When a Zn atom (bonded to 5 O; 2.70 Å from the defect) at interstitial H (charge -1; as a hydroxyl; nearest metals Zn at 2.4 Å, Zn at 2.5 Å, Zn at 2.6 Å, Zn at 2.6 Å and Zn at 2.7 Å) in amorphous In-Zn mixed oxide with a molar In-to-Zn ratio of 1:3 is calculated with HSE06 on r²SCAN geometries (remark: such values missed their lab check; a learned potential made the glass; it may ionize in a larger cell; metals trap two of the electrons, and in HSE06 such forms are almost never as stable as charge +1), the ⁶⁷Zn quadrupolar coupling constant C_Q is 13.9 MHz.